With HSE06, we obtain for an O vacancy with added H near the interface of monoclinic HfO2(001) on amorphous SiO2 (2.5 Å into the monoclinic HfO2 from interface 1) (remark: one site in one model; the passivant doesn't stay bonded at the defect; its depth differs with its charge; not checked against measurements) a binding energy (positive if bound) relative to interstitial H 4.7 Å into the monoclinic HfO2 (Fermi level at the VBM of monoclinic HfO2) of 0.51 eV.